Simulation summary

We ran r²SCAN on the (10-14) surface of ScTiN2 in R-3m and found that its surface energy is 1.41 J/m².
We ran r²SCAN on ZnSc2Ga2O7 in P3m1 and found that its volume is 11.2 Å³ per atom.
When Na2BeO2 in Ibam is calculated with r²SCAN, the formation energy is -2.09 eV per atom.
When the (221) face of Ba-Hg compound BaHg in Pm-3m, cubic is calculated with r²SCAN, the surface energy is 0.51 J/m².
We ran r²SCAN on Cs3InTa2F14 in P21/m and found that its hole self-trapping energy is 2.05 eV and its depth of the self-trapped hole's level is 3.93 eV.
When LaLuTeO6 in P212121, orthorhombic is calculated with r²SCAN, the density is 7.07 g/cm³, the energy above competing phases is -9 meV/atom and the cohesive energy is 5.82 eV/atom.
When the (001) face of Ta2Sb3S4 in P21/m, monoclinic is calculated with r²SCAN+D4, the work function is 5.98 eV.
When the scandium hafnium titanium carbide Sc3Hf2TiC4 in P-3m1, trigonal is calculated with r²SCAN, the shear modulus is 82 GPa and the Young's modulus is 201 GPa.
We ran HSE on Ba7SnV16O40(SeO3)8 in Pm, monoclinic and found that its theoretical band gap with spin-orbit coupling is 2.26 eV.
We ran r²SCAN on the Y-Ni-Ga compound Y2Ni3Ga in P63/mmc, hexagonal and found that its formation energy is -0.48 eV per atom.
When the (012) surface of TiBeSi in Pnma is calculated with r²SCAN, the work function is 4.38 eV.
We ran r²SCAN on the (20-25) surface of Sc2MoAl3 in R-3m and found that its surface energy is 1.92 J/m².
We ran HSE06+D3 on N2H8ThW6S20Br8Cl6 in P-1, triclinic and found that its theoretical band gap is 3.03 eV.
We ran r²SCAN on the tantalum molybdenum carbide TaMoC in P4/nmm, tetragonal and found that its formation energy is -0.47 eV per atom.
When Al15Sn8SbO32 in P1, triclinic is calculated with r²SCANh, the formation energy is -2.57 eV per atom.
We ran r²SCAN on KBa2Ta2VO9 in P-3m1, trigonal and found that its bulk modulus is 174 GPa.